Calculated properties

Compound	Case	Method	Remark	Singlet–triplet splitting ΔEST (singlet minus triplet, no ZPE) [eV]
gaseous Ni(dmamp)⁺	triplet, cation of: (1-dimethylamino-2-methyl-2-propoxo)nickel	ωB97M-V//ωB97X-D3(BJ)	the singlet is spin-contaminated, so the true gap may differ much	0.33